Computed values

monoclinic Ga4Au2Sc3 [C2/m, No. 12], Zn replacing Ga (Zn_{Ga}) (next to 1 Au and 2 Ga), 1 in 16 by GGA-PBEsol -> N(E) within ~0.4 eV of E_F 0.507 states/eV per atom
B2 CoFe [Pm-3m], Re substituting for Co, 1 in 16 by GGA-PBEsol -> N(E) within ~0.4 eV of E_F 0.954 states/eV per atom, spin polarization near E_F -52.79 %, net spin magnetic moment per cell 68.85 μ_B, highest spin moment of any atom 2.778 μ_B
trigonal Pd3PtTe8 [P-3m1, No. 164], In replacing Pd (In_{Pd}) (site 2 of 2), 1 in 9 by GGA-PBEsol -> N(E) within ~0.4 eV of E_F 0.440 states/eV per atom
trigonal W2Nb3Ta3C4 [P3m1, No. 156], neutral Ta-site vacancy (V_{Ta}) (site 2 of 3), 48-atom cell by HSE03 -> N(E) within ~0.4 eV of E_F 0.358 states/eV per atom
monoclinic Mo3NbS3Se5 [Cm, No. 8], Bi replacing Se (Bi_{Se}) (site 3 of 5), 1 in 10 by rev-vdW-DF2 -> N(E) within ~0.4 eV of E_F 0.453 states/eV per atom
trigonal Ga2MnMo3C2 [P3m1, No. 156] by r2SCAN meta-GGA -> N(E) within ~0.4 eV of E_F 0.521 states/eV per atom, spin polarization near E_F -6.19 %, highest spin moment of any atom 2.609 μ_B
rhombohedral Ga4RhRu2Sc [R-3m, No. 166], Sn replacing Ga (Sn_{Ga}) (next to 6 Ga, 1 Rh, 4 Ru and 3 Sc), 1 in 16 by GGA-PBEsol -> N(E) within ~0.4 eV of E_F 0.362 states/eV per atom
tetragonal CdZr2Mg2 [I4/mmm, No. 139] by SG4 -> N(E) within ~0.4 eV of E_F 0.857 states/eV per atom
Cu3Au-type SnNi3, vanadium replacing Sn, 1 in 8 by vdW-DF3-opt1 -> N(E) within ~0.4 eV of E_F 0.670 states/eV per atom
BaSnGe [P2/c] by r2SCAN meta-GGA -> N(E) within ~0.4 eV of E_F 0.139 states/eV per atom
h-Al2Ti, vanadium replacing Al (site 1 of 3), 1 in 24 by r2SCAN+rVV10 -> N(E) within ~0.4 eV of E_F 0.494 states/eV per atom, spin polarization near E_F -3.48 %, highest spin moment of any atom 1.178 μ_B
isoferroplatinum (Pt3Fe) by HSE06 hybrid DFT (remark: not the ground state) -> N(E) within ~0.4 eV of E_F 0.368 states/eV per atom, spin polarization near E_F -16.14 %, highest spin moment of any atom 3.865 μ_B; vs lab value: ordered moment 3.3 μB (Cu3Au type, for Fe, atomically ordered, neutron diffraction)